First-principles data

Q: What does r2SCAN give for In3GaO6 (Ia-3)?
A: The bulk modulus is 177 GPa.

Q: What does r2SCAN give for Co1 Sc2 Zr1 (Pnma)?
A: The bulk modulus is 84 GPa.

Q: What does r2SCAN give for CsPt2Se3 (R-3m)?
A: The bulk modulus is 28 GPa.

Q: What does r2SCAN give for P4 Ru1 Si4 (P1)?
A: The bulk modulus is 128 GPa.

Task: estimate the r2SCAN+rVV10 result for Ag1 Y3 (Pnma).
Answer: bulk modulus 48 GPa

Q: What does r2SCAN+rVV10 give for As2 K2 Pd1 (Cmcm)?
A: The bulk modulus is 26 GPa.

Task: estimate the r2SCAN result for PdCu5Al2 (P4/mmm).
Answer: bulk modulus 159 GPa

Task: estimate the r2SCAN+rVV10 result for Cs2HgAsI6 (Fm-3m).
Answer: bulk modulus 23 GPa

Task: estimate the r2SCAN result for Ag4 K1 Na8 (I4/mmm).
Answer: bulk modulus 18 GPa

Task: estimate the r2SCAN result for Zr5ZnSn3 (P63/mcm).
Answer: bulk modulus 115 GPa

Q: What does r2SCAN+rVV10 give for shandite Rh3Sn2S2 (R-3m)?
A: The bulk modulus is 125 GPa.

Task: estimate the r2SCAN result for Hf1 Zn1 (Pm-3m).
Answer: bulk modulus 126 GPa

Task: estimate the r2SCAN result for MgCdTeSe (R3m).
Answer: bulk modulus 43 GPa

Q: What does r2SCAN give for CuCd2AlSe4 (I-4)?
A: The bulk modulus is 60 GPa.

Task: estimate the r2SCAN+rVV10 result for Al2AsP (I-42d).
Answer: bulk modulus 85 GPa

Task: estimate the r2SCAN result for Zr3Ni6Al2 (Im-3m).
Answer: bulk modulus 158 GPa

Task: estimate the r2SCAN result for Ga1 Sb3 Ta2 (P-4m2).
Answer: bulk modulus 127 GPa

Task: estimate the r2SCAN result for tau-Co21Al2B6.
Answer: bulk modulus 234 GPa

Task: estimate the r2SCAN result for Mn11 Pd21 (P4/mmm).
Answer: bulk modulus 152 GPa

Q: What does r2SCAN give for Co4 Ga3 Ge1 (Im-3m)?
A: The bulk modulus is 187 GPa.

Q: What does r2SCAN give for Al1 Fe4 Y1 (F-43m)?
A: The bulk modulus is 81 GPa.

Q: What does r2SCAN give for CaBeO2 (I-42d)?
A: The bulk modulus is 137 GPa.

Q: What does r2SCAN give for Au1 Pt3 (R-3m)?
A: The bulk modulus is 238 GPa.

Q: What does PBEsol give for F2 O2 P1 Rb1 (Pnma)?
A: The bulk modulus is 14 GPa.